First-principles data

DFT-PBEsol run on CuZr4 (space group #139), lattice fixed to that of Zr4Ag finished: near-Fermi-level density of states (DOS, window half-width ≈ 0.2 eV) = 0.901 states/eV per atom, Drude plasma energy ħω_p averaged over directions = 2.980 eV, free-carrier plasma energy in the c direction = 2.653 eV, ρ_0λ averaged over transport directions = 19.16 10⁻¹⁶ Ω m², basal-plane ρλ = 17.32 10⁻¹⁶ Ω m², ρ_0λ along c = 24.32 10⁻¹⁶ Ω m²
DFT (r2SCAN) run on NiIrCa2O6 (space group #87) (remark: doubtful: the cell isn't fully relaxed) finished: near-Fermi-level density of states (DOS, window half-width ≈ 0.2 eV) = 0.063 states/eV per atom, degree of spin polarisation around E_F = 20.08 %, highest spin magnetic moment among all atomic sites = 1.767 μB
DFT (r2SCAN) run on AlAg5 (space group #123) finished: near-Fermi-level density of states (DOS, window half-width ≈ 0.2 eV) = 0.272 states/eV per atom
mBEEF run on Ti3HfC2N2 (space group #139) finished: near-Fermi-level density of states (DOS, window half-width ≈ 0.2 eV) = 0.307 states/eV per atom
DFT-PBEsol run on YNiSi2 (space group Amm2) finished: near-Fermi-level density of states (DOS, window half-width ≈ 0.2 eV) = 0.518 states/eV per atom, mean carrier speed at the Fermi energy = 3.529 10⁵ m/s
WC run on AlPtMo3Ti3 (space group #146) finished: near-Fermi-level density of states (DOS, window half-width ≈ 0.2 eV) = 0.971 states/eV per atom
r²SCAN+SOC run on AuSr2 (space group #58), (010) biaxial strain, ε = +2.4% finished: near-Fermi-level density of states (DOS, window half-width ≈ 0.2 eV) = 0.595 states/eV per atom, strain energy = 3.766 meV per atom, ⟨σ_∥⟩ (tension positive) = 0.560 GPa
DFT (r2SCAN) run on InZnSrGe2 (space group #44) finished: near-Fermi-level density of states (DOS, window half-width ≈ 0.2 eV) = 0.256 states/eV per atom, Drude plasma energy ħω_p averaged over directions = 5.120 eV, ρ_0λ averaged over transport directions = 19.52 10⁻¹⁶ Ω m²
hybrid DFT (HSE06) run on niobium (Nb) (space group #70), (010) biaxial strain, ε = +1.5% finished: near-Fermi-level density of states (DOS, window half-width ≈ 0.2 eV) = 0.897 states/eV per atom, mean carrier speed at the Fermi energy = 6.370 10⁵ m/s, ⟨σ_∥⟩ (tension positive) = 3.041 GPa
optB86b-vdW run on ε-SnCu3 (space group #59), (001) biaxial strain, ε = -0.8% finished: near-Fermi-level density of states (DOS, window half-width ≈ 0.2 eV) = 0.264 states/eV per atom
DFT-PBEsol run on Nb5Si (space group #65) finished: near-Fermi-level density of states (DOS, window half-width ≈ 0.2 eV) = 0.861 states/eV per atom
DFT-PBEsol run on ZrNbSe4 (space group I-4m2), -1% uniaxial strain along [001] finished: near-Fermi-level density of states (DOS, window half-width ≈ 0.2 eV) = 0.383 states/eV per atom, Drude plasma energy ħω_p averaged over directions = 3.110 eV, unscreened plasma energy in the basal plane = 3.383 eV, ρ_0λ averaged over transport directions = 24.70 10⁻¹⁶ Ω m², basal-plane ρλ = 21.06 10⁻¹⁶ Ω m², ρ_0λ along c = 37.79 10⁻¹⁶ Ω m²
PBEsol+SOC run on NiVEuAs2 (space group #119) finished: near-Fermi-level density of states (DOS, window half-width ≈ 0.2 eV) = 0.941 states/eV per atom, highest spin magnetic moment among all atomic sites = 6.506 μB, maximum magnitude of the site-projected orbital moment = 0.289 μB
DFT-PBEsol run on In3PtLa (space group #107), (001) biaxial strain, ε = +1% finished: near-Fermi-level density of states (DOS, window half-width ≈ 0.2 eV) = 0.501 states/eV per atom
hybrid DFT (HSE06) run on MgScInZn (space group Pmmm) finished: near-Fermi-level density of states (DOS, window half-width ≈ 0.2 eV) = 0.357 states/eV per atom, mean carrier speed at the Fermi energy = 8.145 10⁵ m/s
M11-L run on Cu2GeS2Se (space group #44) finished: near-Fermi-level density of states (DOS, window half-width ≈ 0.2 eV) = 0.040 states/eV per atom